Calculated properties

Q: What does DFT (LDA) give for tetragonal LaBiAl2O6 in #132 (remark: doubtful: it includes the strain energy of another functional's geometry)?
A: The energy relative to the ordered I-42m structure is 2.698 meV/atom.